Calculated properties

| formula | symmetry | functional | result |
|---|---|---|---|
| Ga4AlBN6 | P3m1 | PET-OMat-S (machine-learned potential) | lowest Γ-point phonon frequency excluding acoustic modes (imaginary reported as negative) 76.22 1/cm |
| PbGe2SeTe2 | I4/mmm | HLE17 | calculated direct gap Eg,dir 0.990 eV |